DFT results

compound; space group; system; method; remark; substitution energy E_sub [eV]
AgPt₅Si; No. 123; Si-site Al (Al_{Si}), on 1 of 4 sublattice sites; optB86b-vdW; doubtful: it includes the strain energy of another functional's geometry; 0.19
RuLa₃; No. 62; Ru-site Au (Au_{Ru}), on 1 of 8 sublattice sites; AM05; doubtful: it includes the strain energy of another functional's geometry; -0.95
ordered Al₀.₅Ga₀.₅; No. 38; Al-site Si (Si_{Al}) (next to 8 Al and 2 Ga), on 1 of 15 sublattice sites; PET-OMAD-S (machine-learned potential); -; 0.22
HfAs; No. 160; Hf-site Ta (Ta_{Hf}) (site 2 of 2), on 1 of 14 sublattice sites; HSE06; -; 1.66
HgCuAgGeTe₄; No. 82; Hg-site Ga (Ga_{Hg}), on 1 of 5 sublattice sites; PBEsol+D3(BJ); doubtful: it includes the strain energy of another functional's geometry; -0.08
Bi₂Sr₂O₅; No. 14; Bi-site Zn (Zn_{Bi}), on 1 of 8 sublattice sites; r2SCAN+SOC; doubtful: it includes the strain energy of another functional's geometry; 1.04
Heusler MnCo2Si; Fm-3m; Cr substituting for Co, 1 in 16; PBEsol; doubtful; 0.39
rocksalt cadmium(II) selenide; -; Cd-site Pt (Pt_{Cd}), on 1 of 27 sublattice sites; PBEsol; -; 0.61
Co2HfSi2; I4/mmm; Mn substituting for Co, 1 in 10; r2SCAN+rVV10; -; 0.85
Sn₂Pb₃S₄Se; No. 5; Pb-site Bi (Bi_{Pb}) (site 3 of 3), on 1 of 15 sublattice sites; LDA; doubtful: it includes the strain energy of another functional's geometry; 1.00
ZrTi2PdO; I4/mcm; Cl substituting for O, 1 in 6; HSE06; -; 5.72
SnGa₂MgAs₄; No. 121; Ga-site Hg (Hg_{Ga}), on 1 of 10 sublattice sites; r2SCAN; -; 1.61
Ga₅InP₄As₂; No. 8; Ga-site Cd (Cd_{Ga}) (site 4 of 5), on 1 of 15 sublattice sites; MS0; doubtful: it includes the strain energy of another functional's geometry; 1.41
WMn4Al; F-43m; Fe substituting for Mn, 1 in 16; MACE-MPA-0 (machine-learned potential); -; 0.21
GaAgSr₂; No. 38; Sr-site Ba (Ba_{Sr}) (next to 4 Ag and 3 Ga), on 1 of 12 sublattice sites; PET-OMat-S (machine-learned potential); -; 0.14
InCuMg₄; No. 15; Mg-site Zn (Zn_{Mg}) (13-fold site), on 1 of 16 sublattice sites; optB88-vdW; doubtful: it includes the strain energy of another functional's geometry; 0.34
Sn₂Rh; No. 140; Sn-site Sc (Sc_{Sn}), on 1 of 16 sublattice sites; LDA; doubtful: it includes the strain energy of another functional's geometry; -1.20
Ru₅TiSi₄; No. 123; Si-site As (As_{Si}) (site 2 of 2), on 1 of 16 sublattice sites; r2SCAN; -; 1.63
ordered Mg₀.₅Zn₀.₅La₂; No. 123; Mg-site Al (Al_{Mg}), on 1 of 4 sublattice sites; HSE06; -; -0.51
A15 AuTa₃; -; Au-site Lu (Lu_{Au}), on 1 of 8 sublattice sites; rMS-RPBEl; doubtful: it includes the strain energy of another functional's geometry; 1.75
Ni₃RuLa₂Si₄; No. 115; Ru-site Cu (Cu_{Ru}), on 1 of 4 sublattice sites; BEEF-vdW; doubtful: it includes the strain energy of another functional's geometry; 0.95
L12 Rh₃Ta; -; Rh-site Ti (Ti_{Rh}), on 1 of 24 sublattice sites; r2SCAN+SOC; -; 0.10
L12-ordered CuAu₃; -; Au-site vanadium, on 1 of 24 sublattice sites; MACE-MPA-0 (machine-learned potential); -; 0.40
L1₁-ordered CuPt; -; Pt-site Ge (Ge_{Pt}), on 1 of 16 sublattice sites; MACE-MPA-0 (machine-learned potential); -; -0.04